HSE06 run on α-Al2O3 (R-3c), C on Al's site next to N on O's site (remark: C_Al–N_O(-4) has rearranged away from the named sites; C_Al–N_O(-4) may not be converged; the host may rearrange around C_Al–N_O(-4)) finished: transition level above valence band (-3/-4) = 7.30 eV, transition level below conduction band (-3/-4) = 0.80 eV
HSE06 run on SrLaGa₃O₇ (#35), gallium monovacancy, at (0, 0.36, 0.54) on a 4e lattice site finished: transition level above valence band (+3/+2) = 0.54 eV, transition level below conduction band (+3/+2) = 4.51 eV, transition level above valence band (+2/+1) = 0.94 eV, transition level below conduction band (+2/+1) = 4.10 eV, transition level above valence band (+1/0) = 2.09 eV, transition level below conduction band (+1/0) = 2.95 eV
r2SCAN with HSE06 band edges run on Zn₄P₆ON₁₂ (#217), carbon at the nitrogen position finished: transition level above valence band (+1/0) = 0.56 eV, transition level below conduction band (+1/0) = 4.08 eV, transition level above valence band (0/-1) = 2.47 eV, transition level below conduction band (0/-1) = 2.17 eV
r2SCAN+rVV10 with HSE06 band edges run on WOF4 (I4), Cl on O's site (remark: further charges may be stable) finished: transition level above valence band (+1/0) = 3.58 eV, transition level below conduction band (+1/0) = 2.70 eV
r2SCAN with HSE06 band edges run on BaZnGaF₇ (#14), aluminum at the zinc position finished: transition level above valence band (+1/0) = 6.03 eV, transition level below conduction band (+1/0) = 1.38 eV
r2SCAN run on polar orthorhombic HfO₂ (#29), silicon at the hafnium position complexed with lanthanum at the hafnium position finished: transition level above valence band (0/-1) = 0.49 eV
r2SCAN+rVV10 with HSE06 band edges run on BaGaAlTe₄ (#125), nitrogen at the tellurium position (remark: further charges may be stable) finished: transition level above valence band (0/-1) = 0.47 eV, transition level below conduction band (0/-1) = 1.20 eV
r2SCAN with HSE06 band edges run on Ti₃O₃N₂ (#8), carbon at the oxygen position, Wyckoff position 2a (0.11, 0, 0.18) (remark: further charges may be stable) finished: transition level above valence band (+4/-2) = 2.11 eV, transition level below conduction band (+4/-2) = 0.87 eV
r2SCAN with HSE06 band edges run on CaMgB₁₄ (#74), boron monovacancy, Wyck. 8h, x/a = 0, y/b = 0.14, z/c = 0.38 finished: transition level above valence band (+3/+2) = 0.31 eV, transition level below conduction band (+3/+2) = 1.46 eV, transition level above valence band (+2/+1) = 0.67 eV, transition level below conduction band (+2/+1) = 1.10 eV, transition level above valence band (+1/0) = 1.04 eV, transition level below conduction band (+1/0) = 0.73 eV
HSE06 run on beta-Ga2O3 (C2/m), S on O's site next to Zr on Ga's site finished: transition level above valence band (+3/+1) = 1.29 eV, transition level below conduction band (+3/+1) = 2.89 eV
HSE06 run on La₄Zr₃O₁₂ (#1), nitrogen at the oxygen position, Wyckoff position 1a (0.66, 0.49, 0.18) (remark: further charges may be stable) finished: transition level above valence band (+3/+2) = 1.31 eV, transition level below conduction band (+3/+2) = 4.16 eV, transition level above valence band (+2/-1) = 2.39 eV, transition level below conduction band (+2/-1) = 3.09 eV
r2SCAN with HSE06 band edges run on YAG (Y3Al5O12) (Ia-3d), Ru on Y's site finished: transition level above valence band (0/-1) = 3.95 eV, transition level below conduction band (0/-1) = 2.31 eV, transition level above valence band (-1/-2) = 5.26 eV, transition level below conduction band (-1/-2) = 1.00 eV, transition level above valence band (-2/-3) = 6.04 eV, transition level below conduction band (-2/-3) = 0.22 eV